Simulation summary

* BaSrHgAs₂ (#36): r2SCAN+rVV10 shifted to the HSE06 gap refractive index at long wavelengths 3.31, electronic permittivity 11.0, refractive index at 589 nm 3.82, birefringence at long wavelengths 0.157, birefringence at 589 nm 0.355, onset of direct absorption at 1 per μm 0.94 eV